Simulation summary

a-InZnO (In:Zn = 1:1), O atom (neighbours In at 2.12 Å (which has 5 O), In at 2.14 Å (5 O), Zn at 2.15 Å (4 O), In at 2.19 Å (5 O); 2.6 Å from the defect) at an O vacancy with one H 3.6 Å away (charge -1; as H on metal; the missing O was bonded to 1 In and 3 Zn; the metals nearest to the vacant site are In at 2.0 Å, Zn at 2.1 Å, In at 2.4 Å, In at 2.6 Å and Zn at 3.1 Å) by r2SCAN ΔSCF (remark: not checked against measurements; a learned potential made the glass; it may ionize in a larger cell; metals trap two of the electrons, and in HSE06 such forms are almost never as stable as charge +1; without the cell's charged background, about 0.2 eV higher per unit of positive charge) -> O 1s core-level binding energy shift relative to the O average in the defect-free film 0.31 eV
the aqueous cleavage of the Si-N bond of Si(OPO(OH)2)(OH)2-NHSiH3 (a cluster model of nitride in phosphoric acid) by HO2⁻ (keeping its O-O bond), 3 further explicit waters, etchant at 1 mol/L, associative path by LC-ωPBE-D3(BJ)/SMD//B3LYP-D4 (remark: this method missed its lab check) -> ΔGRC relative to isolated reactants (T = 25 °C) -89.9 kJ/mol, G(TS1) − ΣG(isolated reactants) at 25 °C (Si–O bond formation and 2 H transfers) -38.2 kJ/mol, free energy ΔG of the reaction intermediate referenced to infinitely separated reactants (adduct, 25 °C) -78.0 kJ/mol, relative free energy of TS2 at 25 °C (Si-N cleavage, separated reactants taken as zero) -57.5 kJ/mol, Gibbs free energy of the product complex relative to the separated reactants at 25 °C -97.3 kJ/mol
OH-terminated m-ZrO₂(001) (7.5 bridging OH nm⁻²), N atom (in C6H18N3Zr; bonded to 2 C and Zr, and to Zr of the surface) of the adsorbed product of the step O-H* + Zr(NMe2)4 → O-Zr(NMe2)3* + HNMe2, adsorbed at a surface density of 0.93 × 10¹⁴ per cm² by PBEsol ΔSCF on r2SCAN+rVV10 geometries (remark: its lab check passed, but had no case like this; the product may have lower forms) -> N 1s BE (vs. E_vac of the adsorbate-free surface, one-point calibration to experiment) 402.95 eV
amorphous oxide with a metal composition of In:Ga:Zn = 2:1:2, O atom (bonded to 2 In and 1 Zn; 3.57 Å from the defect) at interstitial H (charge -1; as a hydroxyl; nearest metals Zn at 2.6 Å, In at 2.6 Å, In at 2.9 Å, In at 2.9 Å and In at 3.0 Å) by r2SCAN (remark: not checked against measurements; a learned potential made the glass; it may ionize in a larger cell; metals trap two of the electrons, and in HSE06 such forms are almost never as stable as charge +1; without the cell's charged background, about 0.2 eV higher per unit of positive charge; with the core hole its sign may differ) -> initial-state ΔBE(O 1s) vs. the O mean in the defect-free film -0.48 eV, defect-induced initial-state shift in the O 1s binding energy of the same atom -0.10 eV
ZrSi₂ [#63], C diffusing interstitially by RPBE on rescaled r2SCAN geometries (remark: not checked against measurements; the barrier within one plane is at rougher settings; one hop wasn't confirmed by a DFT saddle, so a barrier may be higher) -> diffusion barrier in the (010) plane without zero-point correction 1.14 eV, Em in the (010) plane (incl. r2SCAN ZPE) 1.10 eV
tetragonal SnO, vacancy-F pair (VO–FO), charge +1, atom: Sn with 2 O at 2.16 to 2.24 Å and 1 F at 2.43 Å, 2.2 Å from the defect by HSE06 ΔSCF on r2SCAN geometries (remark: such values missed their lab check, which had only other elements) -> Sn 3d binding energy shift with respect to the pristine bulk -0.20 eV
α-cristobalite SiO2(101) with 4.9 single silanols per nm², Si atom (in C2H7O3Si; bonded to O and 2 C, and to O of the surface) of the adsorbed product of the step O-SiHMe2* + O3 → O-SiMe2(OOOH)* (earlier: SiH2Me2 binds at O-H and loses H as H2), coverage 0.61 per nm² by PBEsol ΔSCF on r2SCAN+rVV10 geometries (remark: its lab check passed, but had no case like this; the product may have lower forms) -> Si 2p3/2 BE (vs. E_vac of the adsorbate-free surface, one-point calibration to experiment) 107.02 eV, Si 2p3/2 binding energy shift relative to the substrate peak -1.38 eV
P out-diffusion at the Ni/Si-terminated NiSi(111) surface, b < a < c, 1.3×10¹⁴ P atoms/cm², outward from the best site 2.15 to 4.3 Å down to the best site in the top 2.15 Å by RPBE on rescaled rev-vdW-DF2 geometries (remark: not checked against measurements; metastable, as a structure with a displaced host atom lies over 1 eV lower; the saddle leads to a state with a displaced host atom; not the effective barrier, as the route passes a lower minimum that would trap the atom) -> saddle-point energy relative to the initial site, ZPE not included 0.00 eV
clean Si(100) surface with the p(2×2) buckled-dimer reconstruction, one impact of a neutral 25 eV Cl atom, normal incidence, aimed 0.1 Å from the topmost Si atom, impact parameters 0.10 Å to top-layer Si and 1.82 Å to Si lying 1.4 Å below the top, slab temperature 0 K, at maximum force on the projectile by r2SCAN molecular dynamics (remark: the slab is thin for this impact; one trajectory, not a mean) -> depth of the incident particle beneath the highest host atom (negative when above) -1.26 Å
interstitial Si near the interface of Si4O5N2 on Si(001), 1.6 Å into the Si from interface 1, bonded to 5 Si at charge +2, bonded to 4 Si at charge -1 by HSE06 (remark: one site in one model; one charge is only metastable; the defect moves or rebonds away from this site; this method missed its lab check) -> 0/-1 trap level above the silicon valence band edge 1.44 eV, EC − Et (0/-1, Si) -0.31 eV, defect level (0/-1) above EV of a-Si₄O₅N₂ 3.94 eV, conduction band minimum of amorphous Si₄O₅N₂ minus the (0/-1) charge transition level 2.06 eV
the aqueous oxidation of the Si-C bond of Si(OH)F2-CH3 (a cluster model of a low-k organosilicate) by H2O2 with F⁻, 3 further explicit waters, etchant at 1 mol/L, its parts already together, multistep oxidation by LC-ωPBE-D3(BJ)/SMD//B3LYP-D4 (remark: this method missed its lab check) -> activation free energy at 25 °C (largest rise from the reactants or any earlier minimum) 152.5 kJ/mol, common logarithm of the transition-state theory (TST) rate per bond per second with 1 molar pre-associated etchant at 25 °C -13.9
the reaction IrF5* → IrF4* + F* on Ir(100) by harmonic transition-state theory on rev-vdW-DF2 (remark: this method missed its lab check on barriers) -> log10 kf(200 °C) in s⁻¹ 8.5, log10 kf(300 °C) in s⁻¹ 9.3, log10 kf(400 °C) in s⁻¹ 9.9, log10 of the reverse rate constant in s⁻¹ at 300 °C, per site at unit coverages 5.5
polar orthorhombic Hf₀.₅Zr₀.₅O₂ (space group 29) with cation-site Sr at 3.12% and compensating O vacancies on 1.56% of the O sublattice, (001) film with εxx = εyy = -2% in the film plane, one Zr₁₆Hf₁₅SrO₆₃ SQS supercell, all polar units switched together via the tetragonal phase by HSE06 on r2SCAN+rVV10 geometries (remark: not checked against measurements) -> energy barrier to polarisation reversal, ΔEb 51.5 meV per formula unit
aqueous [TiO(C2H4NO2)2(OH)2]²⁻, octahedral, singlet, ligand bound by 2 amine N and 1 carboxyl O; ligand, in any protonation state: glycinate by B3LYP-D4/C-PCM with 12 explicit outer waters -> Ti–O(ligand carboxyl) bond distance (mean) 2.096 Å, average Ti–N(amine) bond length 2.339 Å, d_avg(Ti=O) 1.699 Å, mean bond length ⟨Ti–OH⟩ 1.933 Å, nHB donated to outer-shell waters 1, number of hydrogen bonds accepted from outer-sphere water molecules 11
bixbyite In₂O₃, Se replacing O (SeO), net spin moment: 1 μB for charge +3, 0 μB for charge +2, metastable defect configuration for charge +3 by DD-r2SCAN (remark: it has rearranged away from the named sites; one charge is never the lowest (negative U); such values missed their lab check) -> emission FWHM at 0 K for electron capture in charge state +3 0.47 eV
amorphous ZrO2 on amorphous Al2O3, O atom (bonded to 4 Al at 1.78 to 2.16 Å; 4.9 Å from the defect's centre; 3.3 Å into the amorphous Al2O3 from the interface) at interstitial H (charge +1; 1.8 Å into the amorphous Al2O3 from the interface) in a stack by PBEsol ΔSCF on HSE06 geometries (remark: atoms' shifts narrowly missed their lab check; one small model of the interface) -> O 1s core-level shift (CLS) referenced to the same atom in the defect-free cell 0.15 eV, ΔEB^initial(O 1s) vs. the same atom without the defect 0.14 eV, screening part of the defect-induced O 1s core-level shift (same atom, with vs. without the defect) 0.01 eV